Calculated properties

* trigonal Mg2CdZnTe4 (space group P3m1), P3m1 configuration, 30% heteroatomic pairs: SevenNet-0 (machine-learned potential) energy per atom referenced to the P3m1-ordered phase with 20% unlike pairs -0.151 meV/atom
* trigonal ordered ZrSe0.5Te1.5 (space group P-3m1), P-3m1 configuration, 20% heteroatomic pairs: PET-OMat-S (machine-learned potential) (remark: doubtful: it includes the strain energy of another functional's geometry) energy per atom referenced to the P3m1-ordered phase with 20% unlike pairs 0.459 meV/atom
* trigonal SnSSe (space group P3m1), P3m1 configuration, 40% heteroatomic pairs: PET-OMat-S+D3(BJ) (machine-learned potential) energy per atom referenced to the P3m1-ordered phase with 20% unlike pairs 2.754 meV/atom
* trigonal Hf2SSeTe2 (space group P3m1), P3m1 configuration, 40% heteroatomic pairs: optB88-vdW (remark: doubtful: it includes the strain energy of another functional's geometry) energy per atom referenced to the P3m1-ordered phase with 20% unlike pairs -0.243 meV/atom
* trigonal Cd4SSeTe2 (space group P3m1), P3m1 configuration, 10% heteroatomic pairs: HSE06 (remark: doubtful: it includes the strain energy of another functional's geometry) energy per atom referenced to the P3m1-ordered phase with 20% unlike pairs -0.905 meV/atom
* MgCdZn2O4 (space group P3m1), P3m1 order with 30% unlike pairs: r²SCAN (remark: doubtful: it includes the strain energy of another functional's geometry) energy per atom referenced to the P3m1-ordered phase with 20% unlike pairs -5.034 meV/atom
* Hf2SSe2Te (space group P3m1), P3m1 order with 10% unlike pairs: PBE (remark: doubtful: it includes the strain energy of another functional's geometry) energy per atom referenced to the P3m1-ordered phase with 20% unlike pairs -4.005 meV/atom
* trigonal Ge2BiGaTe5 (space group P3m1), P3m1 configuration, 40% heteroatomic pairs: optB86b-vdW (remark: doubtful: it includes the strain energy of another functional's geometry) energy per atom referenced to the P3m1-ordered phase with 20% unlike pairs 2.482 meV/atom
* trigonal ScGaAl2N4 (space group P3m1), P3m1 configuration, 30% heteroatomic pairs: LDA (remark: doubtful: it includes the strain energy of another functional's geometry) energy per atom referenced to the P3m1-ordered phase with 20% unlike pairs 4.413 meV/atom
* trigonal Mg2CdZnO4 (space group P3m1), P3m1 configuration, 30% heteroatomic pairs: SCAN (remark: doubtful: it includes the strain energy of another functional's geometry) energy per atom referenced to the P3m1-ordered phase with 20% unlike pairs 3.309 meV/atom
* trigonal ordered Mg0.2Zn0.8O (space group P3m1), P3m1 configuration, 10% heteroatomic pairs: PBEsol energy per atom referenced to the P3m1-ordered phase with 20% unlike pairs 1.490 meV/atom
* Hg4S2SeTe (space group P3m1), P3m1 order with 30% unlike pairs: PET-OMat-S+D3(BJ) (machine-learned potential) energy per atom referenced to the P3m1-ordered phase with 20% unlike pairs -0.788 meV/atom